We ran r²SCAN+rVV10 on Fm-3m Li2Te(110) on F-43m BN(110) and found that its work of separation is 0.28 J/m², its shortest distance across is 2.18 Å and its interface dipole is 0.64 eV. We ran r²SCAN with HSE06 band edges on the Ti₂Ga₃/ZnTe(001) contact (remark: this method failed its lab check) and found that its electron barrier is 1.45 eV and its hole barrier is 0.51 eV. We ran r²SCAN+rVV10 with HSE06 band edges on I-42d AgInS2(110) on I-42d ZnSiAs2(110) (remark: not checked against measurements) and found that its valence offset (film less substrate) is -0.84 eV and its conduction offset (film less substrate) is -1.08 eV. When Pmmn TaNi3(010) on P-3m1 PtTe2(0001) is calculated with r²SCAN+rVV10, the work of separation is 2.18 J/m², the shortest distance across is 2.35 Å and the contact potential is 0.31 eV. We ran r²SCAN+rVV10 on a film of orthorhombic Rh₂S₃(010) on hexagonal SrTa₄O₁₁(101̄2) and found that its work of separation is 0.90 J/m², its shortest distance across is 2.11 Å and its interface dipole is 0.21 eV. We ran r²SCAN+rVV10 on a film of hexagonal Ti₂AlC(0001) on tetragonal SrS₂(100) and found that its shortest distance across is 2.27 Å and its interface dipole is 0.27 eV. When Tl(0001) on SiC(110) (zinc blende structure) is calculated with r²SCAN+rVV10, the spacing is 2.26 Å. We ran r²SCAN+rVV10 with HSE06 band edges on tetragonal Nb₄N₅(100)/monoclinic AlNbO₄(001) (remark: this method failed a lab check: a barrier's change between two metals on one substrate) and found that its electron barrier is 0.38 eV and its hole barrier is 4.74 eV. We ran r²SCAN+rVV10 on a film of hexagonal NbN(101̄0) on monoclinic Ag₂SiS₃(001) (remark: this method failed a lab check: work of separation) and found that its work of separation is 0.50 J/m². We ran r²SCAN+rVV10 with HSE06 band edges on cubic Yb(100)/monoclinic HfS₃(001) (remark: this method failed a lab check: a barrier's change between two metals on one substrate) and found that its electron barrier is 0.07 eV and its hole barrier is 1.87 eV. When orthorhombic LaLuO₃(100) on cubic CdS(110) is calculated with r²SCAN+rVV10 with HSE06 band edges, the valence offset (film less substrate) is -0.86 eV and the conduction offset (film less substrate) is 3.59 eV. We ran r²SCAN+rVV10 on I4/mmm MoSi2(001) on P63mc CuI(11-20) and found that its shortest distance across is 2.27 Å and its interface dipole is -0.28 eV. We ran r²SCAN with HSE06 band edges on the Pd₃Sn/AlAs(110) contact (remark: this method failed its lab check) and found that its electron barrier is 1.03 eV and its hole barrier is 0.96 eV. We ran r²SCAN with hybrid band edges on the Ca₀.₉Hf₀.₁O₁.₁/GaN interface (remark: a learned potential made the glass) and found that its hole barrier is 0.648 eV. We ran r²SCAN+rVV10 on cubic GaP(110) on cubic Si(110) (remark: this method missed its lab check) and found that its conduction offset (film less substrate) is 0.64 eV. When the interface of GaP with Si is measured, the conduction band offset is 0.1 eV (in size, film, (111) face, MBE-grown Si/GaP(111) heterojunction, C-V profiling). When a film of cubic YSe(100) on cubic ScRh₃(100) is calculated with r²SCAN+rVV10, the work of separation is 3.22 J/m², the shortest distance across is 2.89 Å and the contact potential is -1.79 eV.